r2SCAN+rVV10 run on β-Si3N4(0001) (NH2: 6.0 nm⁻², NH: 6.0 nm⁻²), band of the rock of NH2 bonded to Si (one mode per cell) at the reacting site after the step N-HfCl3* + NH3 → N-HfCl2(NH2)* + HCl (earlier: HfCl4 binds at N-H and loses Cl as HCl), 1.5 nm² cell (remark: the product may have lower forms; less sure, as it couples to atoms that were held) finished: share of the named motion in the band = 61 %
r2SCAN+rVV10 run on clean monoclinic HfO2(-111) surface, band of the antisymmetric deformation of CH3 bonded to N (the lower in wavenumber of 2 such; 2 modes per cell) at the reacting site after the step SiMe3(NMe2) → SiMe3* + NMe2*, 1.3 nm² cell (remark: the product may have lower forms) finished: share of the named motion in the band = 73 %
r2SCAN+rVV10 run on OH-terminated α-cristobalite SiO2(101) with 4.9 single Si-OH groups per nm², band of the bend of NH bonded to Hf and N (mixed with the twist of NH2 bonded to Hf and N; the higher in wavenumber of 2 such; one mode per cell) at the reacting site after the step O-HfCl3* + N2H4 → O-HfCl2(NHNH2)* + HCl (earlier: HfCl4 binds at O-H and loses Cl as HCl), 1.6 nm² cell (remark: the product may have lower forms) finished: share of the named motion in the band = 65 %
r2SCAN+rVV10 run on bare α-Al2O3(0001), band of the Hf-Cl stretch of Cl bonded to Hf (one mode per cell) at the reacting site after the step HfCl4 → HfCl3* + Cl*, 1.4 nm² cell (remark: the product may have lower forms; less sure, as it couples to atoms that were held) finished: share of the named motion in the band = 70 %